Compound & System & Theory & Remark & Result \\
\hline
Ru(0001), with a quarter layer of O in hcp hollows (2×2) & Ru atom (in C6H8Ru; bonded to 4 C, and to O and 3 Ru of the surface) of reacted (benzene)(1,3-cyclohexadiene)ruthenium (split into C6H8Ru (on O and Ru) and C6H6 (with no bond to the surface)), coverage 0.99 per nm² & PBEsol ΔSCF on r²SCAN+rVV10 geometries & not checked against measurements; other products may be lower; less sure for a transition metal in a compound & core-level Ru 3d5/2 binding-energy shift (relative to Ru bonded to 10 C in gaseous Ru(C6H6)(chd), after adding the adsorbate-free surface's work function) -0.40 eV \\
Pt(111)-(2×2) with 0.25 ML of O in fcc sites & Ru atom (in C8H10O2Ru; bonded to 6 C, and to O of the surface) of the adsorbed product of the step Ru(dmbd)(CO)3 → Ru(dmbd)(CO)2* + CO* (dmbd = 2,3-dimethylbutadiene), surface coverage 0.94 nm⁻² & PBEsol ΔSCF on r²SCAN+rVV10 geometries & not checked against measurements; the program warned about the relaxation's electronic state; the product may have lower forms; less sure for a transition metal in a compound & core-level Ru 3d5/2 binding-energy shift (relative to Ru bonded to 7 C in gaseous Ru(dmbd)(CO)3, after adding the adsorbate-free surface's work function) -0.93 eV \\
bare RuAl(110) surface & surface Ru atom (bonded to H, 6 Al and 4 Ru, and to C and Pt of the adsorbate; 0.3 Å above the adsorbate-free surface's top heavy atom) beside intact adsorbed Pt(MeCp)Me3, surface coverage 1.00 nm⁻² & r²SCAN ΔSCF on r²SCAN+rVV10 geometries & its lab check passed, but had no case like this; partly dissociated, with a bond stretched by over 18%; at best metastable, as a reacted form is lower & ruthenium 3d5/2 core-electron binding energy shift (ΔCEBE) from the same level in the substrate 0.36 eV; Ru 3d5/2 initial-state shift vs. the substrate line 0.49 eV; core-hole screening contribution to the Ru 3d5/2 BE shift relative to the substrate signal -0.13 eV \\
hydroxylated (-111) face of monoclinic-phase HfO2 bearing 2.3 terminal and 2.3 bridging OH groups per square nanometer & Ru atom (in C8H10O2Ru; bonded to 6 C, and to O of the surface) of the adsorbed product of the step Ru(dmbd)(CO)3 → Ru(dmbd)(CO)2* + CO (dmbd = 2,3-dimethylbutadiene), surface coverage 0.76 nm⁻² & PBEsol ΔSCF on r²SCAN+rVV10 geometries & not checked against measurements; the product may have lower forms; less sure for a transition metal in a compound & core-level Ru 3d5/2 binding-energy shift (relative to Ru bonded to 7 C in gaseous Ru(dmbd)(CO)3) -1.13 eV \\
OH/H-terminated Si0.5Ge0.5(100) (OH on Si and H on Ge of each dimer, alternating sides along the row) & Ru atom (bonded to 4 O) of intact adsorbed RuO4, surface coverage 0.82 nm⁻² & r²SCAN ΔSCF on r²SCAN+rVV10 geometries & not checked against measurements; one random arrangement of the alloy; at best metastable, as a reacted form is lower; a bond of the surface opens; less sure, as electrons probably drifted into a level that the hole pulls down; less sure for a transition metal in a compound & Ru 3d5/2 chemical shift referenced to the ruthenium atom bonded to 4 O in the free RuO4 molecule -6.96 eV; Ru 3d5/2 BE shift due to final-state effects, referenced to Ru with 4 bonded O neighbors in RuO4 vapor -3.17 eV \\
bare InP(110) & Ru atom (bonded to 4 O) of intact adsorbed RuO4, coverage 0.68 per nm² & r²SCAN ΔSCF on r²SCAN+rVV10 geometries & not checked against measurements; partly dissociated, with a bond stretched by over 18%; at best metastable, as a reacted form is lower; less sure, as electrons probably drifted into a level that the hole pulls down; less sure for a transition metal in a compound & Ru 3d5/2 chemical shift referenced to the ruthenium atom bonded to 4 O in the free RuO4 molecule -8.71 eV; Ru 3d5/2 BE shift due to final-state effects, referenced to Ru with 4 bonded O neighbors in RuO4 vapor -3.44 eV \\